Simulation summary

## AlGa3InSb5 (#8), neutral In interstitial (In_i), 30-atom cell
r2SCAN results
computed width of the largest electronic gap close to EF: 0.364 eV
computed HOMO-LUMO gap: 0.000 eV

## Co3Si (#140)
HSEsol results
computed E_gap: 0.00 eV
measured: Co3Si (phase not stated): band gap 0 eV (metallic, no gap)

## H6NiSr (#166), (11-20) face, 9.3 Å film
HSE06 results
valence band maximum below the vacuum level: 6.26 eV

## AgHfMgZn (#216)
PBEsol results
cell volume per atom: 17.5 A^3/atom

## KLi2SbSe4 (#121)
PET-OMAD-S (machine-learned potential) results
cell volume per atom: 26.7 A^3/atom

## ordered SnS0.4Se1.6 (#12), sheet, 2 layers
rev-vdW-DF2 results
valence band maximum below the vacuum level: 6.19 eV

## GaSiSr (#187), (11-20) face, 4.2 Å film
HSE06 results
computed E_gap: 0.00 eV

## Cd2Si2PAs3 (C2), Ge substituting for P, 1 in 4
HSE06 results
remark: doubtful: it includes the strain energy of another functional's geometry
substitution energy E_sub: 1.57 eV